| formula | symmetry | method | avg. NN distance at the W site (6 neighbors) [Å] |
|---|---|---|---|
| WHf2S2Se4 | No. 5 | r2SCAN+rVV10 | 2.529 |